Computed values

PET-MAD-S 1.6+D3(BJ) (machine-learned potential) run on 3R-MoSe2 finished: volume = 20.5 Å³ per atom
BEEF-vdW run on Ba3PtO4 (space group I4/mmm, #139), +0.5% isotropic strain within the (001) plane finished: volume = 19.0 Å³ per atom
r²SCAN run on Mg3Y6Al2In (space group Immm) finished: volume = 25.5 Å³ per atom
r²SCAN run on Fe2AgAl3 (space group P4/mmm, #123) finished: volume = 13.0 Å³ per atom
HSE06 run on Ta2PtCu3 (space group R-3m, #166) finished: volume = 14.3 Å³ per atom
PET-MAD-S 1.6 (machine-learned potential) run on AsTe3 (space group P4/mmm) finished: volume = 29.2 Å³ per atom
r2SCAN+rVV10 run on PbClI (space group P3m1, #156) finished: volume = 36.1 Å³ per atom
BLYP run on ScCoH6 (space group R-3m, #166) finished: volume = 6.8 Å³ per atom